First-principles data

At the r²SCAN-L level, a neutral V_{Hg} center in HgGeTe (P3m1) (27-atom host supercell, chemical potentials taken from the elemental phases) (remark: doubtful: it includes the strain energy of another functional's geometry) shows a formation energy of 0.1 eV.
According to SevenNet-l3i5+D3(BJ) (machine-learned potential), a neutral V_{Sc} center (4-fold site) in Sc₄GeO₈ (C2/m) (26-atom host supercell, chemical potentials taken from the elemental phases) has a formation energy of 12.2 eV.